Calculated properties

Compound  Space group  Case  Method  Remark  Result
amorphous indium gallium zinc oxide with an atomic ratio of In:Ga:Zn = 2:1:3  -  O atom (bonded to 1 In and 2 Zn; to 1 In and 3 Zn without the defect; 3.33 Å from the defect) at an O vacancy (charge 0; the missing O was bonded to 1 In and 2 Zn; nearest metals In at 1.2 Å, Zn at 2.3 Å, Zn at 2.4 Å, In at 3.0 Å and Zn at 3.1 Å)  r2SCAN meta-GGA  such values missed their lab check; a learned potential made the glass; includes a lasting rearrangement of the glass  quadrupole coupling C_Q of ¹⁷O 3.47 MHz; field-gradient asymmetry η 0.64
amorphous indium gallium zinc oxide with an atomic ratio of In:Ga:Zn = 1:2:1  -  O atom (bonded to 1 Ga and 3 Zn at 1.93 to 2.02 Å), non-defective cell, melt-quench realization 4  r2SCAN with semicore states  such values missed their lab check; a learned potential made the glass  quadrupole coupling C_Q of ¹⁷O 1.44 MHz
reaction Ni(Me-amd)2* → Ni(CH3NC(CH3)NCH2)(Me-amd)* + H* on Ni/Si-terminated NiSi(111)  -  Me-amd: N,N'-dimethylacetamidinate  optB88-vdW//rev-vdW-DF2  this method puts whole depositions too far uphill  reaction energy (each species adsorbed separately) -1.00 eV
clean (110) surface of molybdenum  -  inhibitor layer of butylphosphonic acid (bound by BuPO3H2 → PC4H10O3* + ½ H2), 1.54 nm² surface unit cell  r2SCAN+rVV10  this method missed its lab check on layers' densities and losses  reaction energy per added molecule (from 0 to 0.7 per nm²) -3.11 eV; reaction energy per added molecule (from 0.7 to 1.3 per nm²) -3.07 eV; reaction energy per added molecule (from 1.3 to 2 per nm²) -3.09 eV; reaction energy per added molecule (from 2 to 2.6 per nm²) -3.05 eV; reaction energy per added molecule (from 2.6 to 3.3 per nm²) -3.13 eV; reaction energy per added molecule (from 3.3 to 3.9 per nm²) -3.44 eV
gaseous Mo(NtBu)2Me  -  name: bis(tert-butylimido)(methyl)molybdenum  binary-encounter-Bethe (BEB) theory on Hartree-Fock orbitals with an ωB97M-V threshold  not checked against measurements; Hartree-Fock's electronic state may differ from DFT's  total electron-impact ionization cross section at 50 eV 30.2 Å²; total electron-impact ionization cross section at 70 eV 32.2 Å²; total electron-impact ionization cross section at 100 eV 31.5 Å²; total electron-impact ionization cross section at 200 eV 25.2 Å²; total electron-impact ionization cross section at 500 eV 14.8 Å²; total electron-impact ionization cross section at 1000 eV 8.99 Å²
substitutional defect (CN)_S in an unsupported 2H-WS2 monolayer  -  -  HSE06 hybrid DFT  not checked against measurements  formation energy when neutral (from graphite, N2 gas and α-S) 4.07 eV
amorphous In-Ga-Zn oxide (In:Ga:Zn = 4:2:3)  -  O atom (bonded to 2 In, 1 Ga and 1 Zn at 1.99 to 2.15 Å), defect-free, quenched sample 4  HSE06 on r2SCAN geometries  such values missed their lab check; a learned potential made the glass  quadrupole coupling C_Q of ¹⁷O -1.70 MHz
a free-standing (112) film of 8 cation layers cut from tetragonal (P42/nmc) ZrO2  -  indexed on a 3.6 × 3.6 × 5.2 Å cell, with 1 HCl taken up on each face per 37 Å² cell  r2SCAN on r2SCAN+rVV10 geometries  not checked against measurements; it may have no barrier to the lower form; only metastable  surface energy (mean of both faces, relative to the crystal and free HCl at 0 K) 0.59 J/m2; energy relative to the bulk monoclinic (P21/c) phase and free HCl at 0 K 251.5 meV per cation; energy change from the bare film (per HCl taken up, negative if favorable) -2.578 eV
Si2CN4  Aea2  point defect Sb_Si  HSE06 hybrid DFT  this charge state isn't settled  distance from the Sb atom to its nearest neighbour, N (charge +1) 1.93 Å; displacement of the Sb atom from the lattice site (charge +1) 0.18 Å; distance from the Sb atom to its nearest neighbour, N (charge 0) 2.01 Å; displacement of the Sb atom from the lattice site (charge 0) 0.49 Å; distance from the Sb atom to its nearest neighbour, N (charge -1) 2.07 Å; displacement of the Sb atom from the lattice site (charge -1) 0.67 Å
α-quartz SiO2  P3221  H_i-Hf_Si associate, total magnetization (μB): 1 for q = 0, 0 for q = -1, metastable minimum for q = -1  DD-r2SCAN  one charge is never the lowest (negative U); one vibration describes it poorly; such values missed their lab check  Huang Rhys factor (charge 0, from the geometry of charge -1) 89; effective phonon energy (charge 0, along the 0/-1 configuration coordinate) 20 meV; Huang Rhys factor (charge -1, from the geometry of charge 0) 83; effective phonon energy (charge -1, along the 0/-1 configuration coordinate) 24 meV; emission width at 0 K (electron capture at charge 0) 0.61 eV; emission width at 0 K (hole capture at charge -1) 0.62 eV
Ag  Fm-3m  As on Ag's site at the top of the slip by 1/6[11-2] on (111)  r2SCAN meta-GGA  -  Bader charge of As (on the site nearest the fault plane) -0.33 e; distance from As to its nearest atom (on the site nearest the fault plane) 2.835 Å; Bader charge of As (far from the fault) -0.32 e; distance from As to its nearest atom (far from the fault) 2.914 Å; relaxation volume (far from the fault) 1.9 Å³
first transition state of Si-O bond breaking in the aqueous etching of SiO2 by H3PO4 (modeled with the Si(OSiH3)2Cl-OSiH3 cluster)  -  3 further explicit waters, etchant at 1 mol/L, associative path; at this point: Si-O forms  ωB97M-V/SMD//B3LYP-D4  -  Si-O Wiberg bond order (bond to the leaving group) 0.76; intrinsic atomic orbital charge on the central Si 1.76 e; intrinsic atomic orbital charge on the leaving O -1.00 e; Si-O Wiberg bond order (forming bond) 0.21
p(2×2) asymmetric-dimer reconstruction of clean Si(100)  -  Hf atom (bonded to 3 N and 5 C, and to Si of the surface) of intact adsorbed HfCp(NMe2)3, coverage = 0.85/nm2  r2SCAN on r2SCAN+rVV10 geometries  partly dissociated, with a bond stretched by over 18%; less sure, as electrons probably drifted into a level that the hole pulls down  Bader charge of Hf (with the core hole, counting its charge) 1.87 e; adsorbate's gain of Bader electrons with the core hole (which overstates the charge transfer) 0.61
m-HfO2  -  point defect V_Hf, charge -1, spin 1/2, about C1 symmetry, nucleus: O with 3 Hf at 2.06 to 2.09 Å, 2.89 Å from the atom with the most spin  r2SCAN on HSE06 geometries  the state is in doubt  quadrupole coupling eQVzz/h of ¹⁷O 0.79 MHz; net spin on the atom (in its Voronoi cell) 0.017 electrons
Ge  P63/mmc  I1 stacking fault on (0001)  PBEsol on r2SCAN geometries  not checked against measurements  fault energy -40.2 mJ/m²
a-InGaZnO4 cooled at a rate of 3 × 10¹² K/s  -  O atom (neighbours Ga at 2.00 Å (which has 5 O), Zn at 2.10 Å (4 O), In at 2.14 Å (5 O), In at 2.43 Å (6 O); 1.91 Å from the defect) at an O vacancy (charge +2; the missing O was bonded to 2 In and 2 Ga; nearest metals Ga at 2.0 Å, Ga at 2.3 Å, In at 2.5 Å, In at 2.5 Å and Ga at 3.0 Å)  r2SCAN meta-GGA  such values missed their lab check; a learned potential made the glass  quadrupole coupling C_Q of ¹⁷O 2.12 MHz; field-gradient asymmetry η 0.42
one Kr atom on free-standing monolayer h-BN with a triangular nine-atom hole (six B and three N) whose 9 rim atoms each carry one H  -  -  HSE06-D3(BJ) on r2SCAN+rVV10 geometries  r2SCAN+rVV10 missed its lab check on the few such cases measured; partly strain, at r2SCAN+rVV10's lattice constant  energy relative to the free gas (at the transition state for passing through) 0.186 eV; barrier to pass through the sheet from its physisorption well 0.36 eV
W  Im-3m  interstitial N at the 1/2⟨111⟩ 71° mixed dislocation, Burgers vector 1/2⟨111⟩, line along ⟨111⟩, glide plane (110), one defect per 8.2 Å of line  DFT (PBEsol)  -  distance from N to its nearest atom (at the core) 2.04 Å; Löwdin charge of N (at the core) -0.64 e; distance of its best site from the core's centre 2.5 Å; excess Voronoi volume of its best site in the clean core 10.2 %
rutile SnO2  P42/mnm  point defect O_i, C2 geometry, q = 0  PBEsol at r2SCAN's lattice  -  bond length O-O (at the defect) 1.495 Å
Mn_1 on Al(111)  -  -  DFT (PBEsol)  the same calculation in r2SCAN+rVV10 missed its lab check on metal adatoms  adsorption energy from the free atom (negative if bound) -2.514 eV
interstitial H in amorphous In-Ga-Zn oxide (In:Ga:Zn = 4:1:1)  -  mean over sites  HISS  a learned potential made the glass; not checked against measurements; some of its traps are shallow in r2SCAN, and may ionise in a larger cell  energy as a hydroxyl beside two trapped electrons less that as a hydride (charge -1) -0.30 eV
gas-phase dissociative ionization e⁻ + NEtMe2 → CH3N(CH2)CH2CH3 + H⁺ + 2 e⁻  -  parent molecule: ethyldimethylamine  PBE0-D3(BJ)//ωB97X-D3(BJ)  -  thermochemical threshold energy at 0 K 17.36 eV
interstitial hydrogen close to the interface between pseudomorphic Al0.25Ga0.75As and GaAs(001)  -  5.6 Å into the Al0.25Ga0.75As from interface 1, bonded to 1 As + 1 Ga at charge +1, bonded to 1 Al at charge -1, Fermi level at the VBM of GaAs, against H2 molecules  r2SCAN meta-GGA  one site in one model; not checked against measurements  formation energy (charge +1) 1.01 eV; formation energy (charge 0) 1.91 eV; formation energy (charge -1) 1.95 eV
amorphous indium gallium zinc oxide with an atomic ratio of In:Ga:Zn = 2:1:1  -  Zn atom (bonded to 4 O; 3.52 Å from the defect) at an O vacancy (charge +2; the missing O was bonded to 2 In, 1 Ga and 1 Zn; nearest metals In at 2.1 Å, Zn at 2.4 Å, Ga at 2.4 Å, In at 2.7 Å and In at 3.5 Å)  LAK on r2SCAN geometries  such values missed their lab check; a learned potential made the glass; the structure isn't a minimum in HSE06  quadrupole coupling C_Q of ⁶⁷Zn -21.3 MHz
non-crystalline In-Zn oxide of metal composition In:Zn = 1:1  -  Zn atom (bonded to 4 O at 1.90 to 2.09 Å), non-defective cell, melt-quench realization 1  HSE06 on r2SCAN geometries  such values missed their lab check; a learned potential made the glass; the sign means little, as η is near 1  quadrupole coupling C_Q of ⁶⁷Zn -32.2 MHz
gaseous Pt(CO)⁺  -  doublet, cation of: carbonylplatinum  ωB97X-D3(BJ)  -  Hirshfeld charge on the Pt atom 0.75 e; Hirshfeld charge on the carbonyl ligand 0.25 e; Hirshfeld spin population on the Pt atom 0.93; Hirshfeld spin population on the carbonyl ligand 0.07
isolated neutral Nb–Cs atom pair  -  in the lowest electronic state located  scalar-relativistic r2SCAN  -  highest occupied orbital energy (0.8 Å apart) -3.77 eV; highest occupied orbital energy (0.9 Å apart) -3.20 eV; highest occupied orbital energy (1 Å apart) -3.71 eV; highest occupied orbital energy (1.1 Å apart) -3.91 eV; highest occupied orbital energy (1.2 Å apart) -4.46 eV; highest occupied orbital energy (1.3 Å apart) -4.50 eV
a-Si3N4 surface bearing 4.3 NH2 groups and 4.3 NH groups per nm²  -  H2 adsorbed on a full inhibitor layer of hexafluoroacetylacetone (enol) (bound by Hhfac + NH2* → C5HO2F6* + NH3; 1.7 per nm²), 1.16 nm² surface unit cell  r2SCAN+rVV10  this method missed its lab check on layers' densities and losses; one patch of a glass that a learned potential made; the slab has a lower form  molecular adsorption energy (negative if bound) -0.06 eV
α-Al2O3  -  V_O-N_O associate, ground-state configuration in each charge state  DD-r2SCAN  the supercell may bias an open shell's anisotropy; not checked against measurements  lowest principal value of the elastic dipole (positive if it expands the crystal) (charge 0) 2.1 eV; middle principal value of the elastic dipole (positive if it expands the crystal) (charge 0) 4.6 eV; highest principal value of the elastic dipole (positive if it expands the crystal) (charge 0) 6.6 eV
one As atom replacing one Al atom 1.1 Å under the Al-terminated (110) face of Al3Ti  -  -  RPBE on rescaled rev-vdW-DF2 geometries  the same calculation in rev-vdW-DF2 missed its lab check on pure metals  substitution energy (As taken from gaseous AsH3 minus 3/2 H2, Al returned to solid Al) -0.74 eV; segregation energy (from the like site 4.0 Å deep, negative if this site is favored) -0.12 eV
the aqueous cleavage of the Sn-O bond of Sn(OH)3-OZn(OH)(H2O)2 (a cluster model of an oxide of In, Ga, Zn or Sn, such as IGZO or ITO) by HF2⁻  -  3 further explicit waters, etchant at 1 mol/L, an alternative to the lowest path found, a path on which the metal first binds the new group  ωB97M-V/SMD//B3LYP-D4  this method missed its lab check; the metal has fewer neighbors than in many solids, so may react far more easily than its film; the metal may hold too few waters; ωB97M-V's barriers on metals are below measured ones; forms with a further bridge, which can be much lower, were left out  Gibbs energy barrier at 25 °C (largest rise from the reactants or any minimum reached first) 70.7 kJ/mol
VSi2  P6222  Si lattice sites left vacant at random, c = 5.8/100 per lattice site, or 9% relative to Si sites only  DFT (PBEsol)  -  typical distance from V to the nearest V 3.03 Å; typical distance from V to the nearest Si 2.45 Å; typical distance from Si to the nearest Si 2.45 Å